{"formula": "Si(111), with one H on each top Si atom", "case": "etch step (*Si)GeH2(OH) + H2O(g) → *SiH + GeH2(OH)2(g) (H2O breaking the last Ge-Si back bond), 1.15 nm² cell", "xc": "RPBE//r²SCAN+rVV10", "remark": "r2SCAN+rVV10 missed its lab check on barriers; the reference surface relaxed to a lower form", "E(TS) − E(adsorbed reactants) [eV]": 1.73, "TS energy relative to isolated reactants [eV]": 1.61, "activation energy of the reverse reaction starting from the adsorbed products [eV]": 1.63}
{"formula": "Si0.5Ge0.5(100)-(2×1), with one Cl on each dimer atom", "case": "reaction Cl* + GeH4 → H* + GeH3Cl, 1.22 nm² cell", "xc": "optB88-vdW//r²SCAN+rVV10", "remark": "r2SCAN+rVV10 missed its lab check on barriers; one random arrangement of the alloy", "E_TS − E_IS, with the adsorbed state as initial state (IS) [eV]": 1.28, "E_TS relative to the separated reactants [eV]": 1.08}
{"formula": "fluorinated α-Al2O3(0001) with 15.3 F/nm²", "case": "ligand transfer F* + Ga(CH3)3 → CH3* + GaF(CH3)2, which hands CH3 to a top Al atom (originally bonded to 3 O and 3 F), 1.37 nm^2 surface supercell", "xc": "r²SCAN+rVV10", "remark": "this method missed its lab check on barriers", "forward activation barrier starting from the adsorbed reactant [eV]": 1.64, "transition state energy with respect to the separated reactants [eV]": 1.24}
{"formula": "amorphous SiO2 with 4.1 OH per nm²", "case": "reaction O-H* + Ru(PhEt)(Et-chd) → O-Ru(PhEt)(Et-chd·H)* (Ru(PhEt)(Et-chd) = (1-ethyl-1,4-cyclohexadiene)(ethylbenzene)ruthenium) at a full inhibitor layer of (dimethylamino)trimethylsilane (bound by SiMe3(NMe2) + H* → SiC3H9* + C2H7N; 2.8 per nm²), 1.45 nm² cell", "xc": "ωB97M-V//r²SCAN+rVV10", "remark": "not checked against measurements; a higher saddle may lie on the way; a spectator ligand has slipped on or left its metal; an unconfirmed saddle; crowded by its periodic images; one patch of a glass that a learned potential made; the slab has a lower form", "E_TS − E_IS, with the adsorbed state as initial state (IS) [eV]": 3.66}
{"formula": "bare Mo(110) slab", "case": "reaction GaMe3 → C3H8Ga* + H* (by C-H scission; GaMe3 = trimethylgallium), simulation cell cross-section 1.12 nm²", "xc": "RPBE//r²SCAN+rVV10", "remark": "r2SCAN+rVV10 missed its lab check on barriers; a lower, reacted state exists", "E_TS − E_IS, with the adsorbed state as initial state (IS) [eV]": 0.53}
{"formula": "amorphous Si3N4, surface groups: 4.3 NH2/nm² + 4.3 NH/nm²", "case": "reaction N-H* + GeCl4 → N-GeCl3* + HCl, simulation cell cross-section 1.16 nm²", "xc": "ωB97M-V//r²SCAN+rVV10", "remark": "r2SCAN+rVV10 missed its lab check on barriers; includes a surface proton's move; its edge-sharing tetrahedra may be unusually reactive; one patch of a glass that a learned potential made; the slab has a lower form", "E_TS − E_IS, with the adsorbed state as initial state (IS) [eV]": 0.85}
{"formula": "4H-SiC (0001) surface with all dangling bonds capped by H", "case": "reaction AlCH3(g) + H* → AlH(CH3)* (insertion in a surface bond) at a surface Si atom, periodic surface cell, 0.98 nm²", "xc": "HSE06-D3(BJ)//r²SCAN+rVV10", "remark": "not checked against measurements", "surface reaction barrier from the adsorbed reactant, E_act [eV]": 0.52, "E_TS relative to separated reactants [eV]": 0.10, "backward barrier from an intermediate [eV]": 1.59, "maximum uphill energy along the reaction pathway, from any state to any later one [eV]": 0.52}
{"formula": "Br-covered Ge(001)-2×1", "case": "reaction H2(g) + Br* → H* + HBr(g) (exchange with a surface group; the two bonds swap partners) at a surface Ge atom, 2.56 nm² cell", "xc": "RPBE//r²SCAN+rVV10", "remark": "not checked against measurements", "surface reaction barrier from the adsorbed reactant, E_act [eV]": 2.18, "E_TS relative to separated reactants [eV]": 2.21, "reverse reaction barrier relative to the adsorbed product state [eV]": 1.76}
{"formula": "tetragonal SrTiO3(001) (clean, SrO-terminated)", "case": "etch step CH3F(g) → CH3 (on 1 O) + F (on 2 Sr) (CH3F breaking its C-F bond), 1.21 nm^2 surface supercell", "xc": "r²SCAN+rVV10", "remark": "not checked against measurements", "forward activation barrier starting from the adsorbed reactant [eV]": 1.86, "transition state energy with respect to the separated reactants [eV]": 1.42, "E_b,rev [eV]": 3.13}
{"formula": "hydroxylated monoclinic ZrO2(-111), with 4.5 bridging OH per nm²", "case": "reaction O-H* + Hf(MeCp)2Me(OMe) → O-Hf(MeCp)2Me* + MeOH (Hf(MeCp)2Me(OMe) = methoxo(methyl)bis(methylcyclopentadienyl)hafnium), 1.33 nm² cell", "xc": "optB88-vdW//r²SCAN+rVV10", "remark": "r2SCAN+rVV10 missed its lab check on barriers; a lower path may exist; includes a rearrangement of the surface", "E_TS − E_IS, with the adsorbed state as initial state (IS) [eV]": 0.64}
{"formula": "Si0.75Ge0.25(001) 2×1 surface with spectator H adatoms away from the reaction site, its in-plane lattice fixed to that of Si (−1.0% strain)", "case": "reaction Cl* + H* → HCl(g) (recombinative desorption) at the two atoms of one dimer (Si-Cl and Si-H), periodic surface cell, 2.36 nm²", "xc": "HSE06-D3(BJ)//r²SCAN+rVV10", "remark": "r2SCAN+rVV10 missed its lab check on barriers; one random arrangement of the alloy; the saddle may be that of another motion", "barrier height [eV]": 2.71, "reverse reaction barrier relative to the adsorbed product state [eV]": 0.01, "overall kinetic barrier for reaction and desorption (largest cumulative climb between any state and a later one) [eV]": 2.98}
{"formula": "Ru(0001), with a full layer of H in fcc hollows", "case": "reaction MoO2Cl2 → MoOCl2* + O*, 1.01 nm² cell", "xc": "RPBE//r²SCAN+rVV10", "remark": "r2SCAN+rVV10 missed its lab check on barriers", "E_TS − E_IS, with the adsorbed state as initial state (IS) [eV]": 1.75, "E_TS relative to the separated reactants [eV]": 2.02}
{"formula": "clean (100)-oriented TiN surface", "case": "reaction MoO2Cl2 → MoO2Cl* + Cl*, simulation cell cross-section 1.16 nm²", "xc": "rev-vdW-DF2//r²SCAN+rVV10", "remark": "r2SCAN+rVV10 missed its lab check on barriers", "E_TS − E_IS, with the adsorbed state as initial state (IS) [eV]": 0.90, "E_TS relative to the separated reactants [eV]": -3.25}
{"formula": "amorphous InGaZnO4 with 6.9 OH per nm²", "case": "reaction O-H* + HfCl4 → O-HfCl3* + HCl, 1.16 nm² cell", "xc": "r²SCAN+rVV10", "remark": "this method missed its lab check on barriers; includes a rearrangement of the surface; one patch of a glass that a learned potential made; the adsorbed molecule has a nearly broken bond; the slab has a lower form", "E_TS − E_IS, with the adsorbed state as initial state (IS) [eV]": 1.51}
{"formula": "clean TiSi2(001) with the C54 structure", "case": "reaction Ru(cymene)(chd) → C16H21Ru* + H* (by C-H scission; Ru(cymene)(chd) = (1,3-cyclohexadiene)(p-cymene)ruthenium), simulation cell cross-section 1.57 nm²", "xc": "rev-vdW-DF2//r²SCAN+rVV10", "remark": "r2SCAN+rVV10 missed its lab check on barriers; a higher saddle may lie on the way; the adsorbed molecule has a nearly broken bond; the slab has a lower form", "E_TS − E_IS, with the adsorbed state as initial state (IS) [eV]": 0.37}
{"formula": "OH-covered wurtzite CoO(0001) (5.7 bridging OH/nm²) as a model for the native oxide on Co", "case": "reaction MoO2Cl2 → MoO2Cl* + Cl* at a full inhibitor layer of acetic acid (bound by AcOH + OH* → C2H3O2* + H2O; 5.7 per nm²), simulation cell cross-section 1.40 nm²", "xc": "HSE06-D3(BJ)//r²SCAN+rVV10", "remark": "not checked against measurements; from a constrained structure, not a true saddle; its electronic state is in doubt", "E_TS − E_IS, with the adsorbed state as initial state (IS) [eV]": 1.10}
{"formula": "aminated monoclinic HfO2(001), with 3.8 bridging NH2 and 3.8 bridging OH per nm²", "case": "reaction N-H* + Hf(NMe2)4 → N-Hf(NMe2)3* + HNMe2 (first ligand exchange), periodic surface cell, 1.06 nm²", "xc": "rev-vdW-DF2//r²SCAN+rVV10", "remark": "r2SCAN+rVV10 missed its lab check on barriers", "surface reaction barrier from the adsorbed reactant, E_act [eV]": 0.55, "E_TS relative to separated reactants [eV]": -0.41, "reverse reaction barrier relative to the adsorbed product state [eV]": 0.67, "overall kinetic barrier for reaction and desorption (largest cumulative climb between any state and a later one) [eV]": 0.55}
{"formula": "bare Co(0001) slab", "case": "reaction Mo(NMe2)4 → Mo(NMe2)3* + NMe2* (Mo(NMe2)4 = tetrakis(dimethylamido)molybdenum), simulation cell cross-section 0.84 nm²", "xc": "rev-vdW-DF2//r²SCAN+rVV10", "remark": "r2SCAN+rVV10 missed its lab check on barriers; crowded by its periodic images", "E_TS − E_IS, with the adsorbed state as initial state (IS) [eV]": 0.41, "E_TS relative to the separated reactants [eV]": -2.10}
{"formula": "bare Cu(111) slab", "case": "reaction C4H10N* → C4H9N + H* at a full inhibitor layer of butylamine (bound by BuNH2 → C4H10N* + ½ H2; 6.1 per nm²), simulation cell cross-section 1.48 nm²", "xc": "r²SCAN+rVV10", "remark": "this method missed its lab check on layers' densities and losses", "activation energy E_a [eV]": 1.14, "reaction energy ΔE, products in the adsorbed state [eV]": 0.61, "reaction energy to the separated products [eV]": 1.55, "E_des of the gaseous product [eV]": 0.94}
{"formula": "a-MoO3 with 4.1 OH/nm² (Mo native oxide model)", "case": "reaction O-H* + HfI4 → O-HfI3* + HI, simulation cell cross-section 1.46 nm²", "xc": "rev-vdW-DF2//r²SCAN+rVV10", "remark": "r2SCAN+rVV10 missed its lab check on barriers; includes a rearrangement of the surface; one patch of a glass that a learned potential made", "E_TS − E_IS, with the adsorbed state as initial state (IS) [eV]": 0.61}
{"formula": "otherwise clean GaN(10-10)", "case": "reaction C2H5* + H* → C2H6(g) (recombinative desorption) at two bonded surface atoms (Ga-C2H5 and N-H), 1.32 nm² cell", "xc": "HSE06-D3(BJ)//r²SCAN+rVV10", "remark": "r2SCAN+rVV10 missed its lab check on barriers", "barrier height [eV]": 2.45, "reverse reaction barrier relative to the adsorbed product state [eV]": 1.05}
{"formula": "InF3(01-12)", "case": "ligand transfer F* + HCl → Cl* + HF, which hands Cl to a top In atom (originally bonded to 6 F), 1.17 nm^2 surface supercell", "xc": "r²SCAN+rVV10", "remark": "this method missed its lab check on barriers", "forward activation barrier starting from the adsorbed reactant [eV]": 0.07, "transition state energy with respect to the separated reactants [eV]": -0.33, "activation energy of the reverse reaction, measured from the adsorbed products [eV]": 0.73, "overall barrier height with desorption, max(E_j − E_i) for state j after state i [eV]": 0.74}